Simulation summary

* hydroxylated (001)-oriented monoclinic HfO₂ surface with 7.6 × 10¹⁴ bridging OH/cm², band of the Hf-O stretch of O bonded to three Hf (mixed with the antisymmetric Hf-O stretch of O bonded to three Hf; the lower in wavenumber of 2 such; one mode per cell) at the reacting site after the step O-H* + O-HfCl3* → (O)2HfCl2* + HCl (earlier: HfCl4 binds at O-H and loses Cl as HCl; one surface proton had also moved), 1.1 nm² per periodic cell: r²SCAN+rVV10 (remark: the product may have lower forms; less sure, as it couples to atoms that were held) share of the named motion in the band 31 %